Calculated properties

Crystal & Case & Functional & Remark & Molecular adsorption energy (negative if bound) [eV] \\
\hline
amorphous SiO$_{2}$ with 4.1×10¹⁴ OH/cm² & Mo(CO)6 adsorbed on a full inhibitor layer of bis(dimethylamino)dimethylsilane (bound by SiMe2(NMe2)2 + H* → SiC4H12N* + C2H7N; 2.1 per nm²), less one molecule per cell,, lateral cell area: 1.45 nm² & rev-vdW-DF2//r2SCAN+rVV10 & not checked against measurements; one patch of a glass that a learned potential made; the reference layer relaxed to a lower form; the slab has a lower form & -0.50 \\